Calculations on an adlayer of atomic Si on Si/Ti-terminated C54-TiSi2(131) (axes a < b < c) (1.11 nm² surface supercell) with rev-vdW-DF2 (remark: not checked against measurements) yield an average formation energy per adsorbate at a coverage of 0.9 nm⁻², relative to gas-phase SiH₄ and H₂ of -0.83 eV, an average formation energy per adsorbate at a coverage of 2.7 nm⁻², relative to gas-phase SiH₄ and H₂ of -0.78 eV, an average formation energy per adsorbate at a coverage of 8.1 nm⁻², relative to gas-phase SiH₄ and H₂ of -0.42 eV, an average formation energy per adsorbate at a coverage of 10.9 nm⁻², relative to gas-phase SiH₄ and H₂ of -0.39 eV, an average formation energy per adsorbate at a coverage of 13.6 nm⁻², relative to gas-phase SiH₄ and H₂ of -0.36 eV and an average formation energy per adsorbate at a coverage of 16.3 nm⁻², relative to gas-phase SiH₄ and H₂ of -0.25 eV.